Formula & Space group & Method & Result \\
\hline
hexagonal cesium europium oxide (CsEuO2) & P6_3/mmc & r2SCAN & volume per atom 19.3 Å^3/atom \\
YPTe & Pnma & r2SCAN & average net Bader charge per Y atom 1.81 e; average net Bader charge per P atom -0.65 e; average net Bader charge per Te atom -1.15 e \\
Ba6GaI5 & C2/m & r2SCAN+rVV10 & Bader volume averaged over Ba sites 32.4 Å3; Bader volume averaged over Ga sites 55.4 Å3; Bader volume averaged over I sites 52.6 Å3 \\
tetragonal Pd-Pt-Cu compound Pd4PtCu5 & P4/mmm & r2SCAN & per-atom electron population of the occupied Pd(4d) states 9.5; band center ε_4d − EF of occupied Pd states -2.39 eV; per-atom electron population of the occupied Pt(5d) states 9.2; band center ε_5d − EF of occupied Pt states -2.79 eV; per-atom electron population of the occupied Cu(3d) states 9.7; band center ε_3d − EF of occupied Cu states -2.01 eV \\
Pd2AgSe & Cmcm & r2SCAN & imaginary part of the interband dielectric function at 0.5 eV 66; imaginary part of the interband dielectric function at 0.75 eV 46; imaginary part of the interband dielectric function at 1 eV 36; imaginary part of the interband dielectric function at 1.25 eV 23; imaginary part of the interband dielectric function at 1.5 eV 16; imaginary part of the interband dielectric function at 2 eV 14 \\
monoclinic strontium copper arsenide (SrCu3As2) & C2/m & r2SCAN & ρλ along the worst axis 56.5 ×10⁻¹⁶ Ω m² \\
tetragonal lanthanum iron gallium germanide (La2FeGa2Ge4) & I4/mmm & r2SCAN & theoretical VBM–CBM gap 0.00 eV \\
triclinic silver ditungstate (Ag2W2O7) & P-1 & r2SCAN shifted to the HSE06 gap & long-wavelength index of refraction 2.23; clamped-ion dielectric permittivity ε(∞) 4.98; real part of the complex refractive index at 589 nm 2.33; long-wavelength birefringence 0.117; Δn at 589 nm 0.158; reciprocal dispersive power 16 \\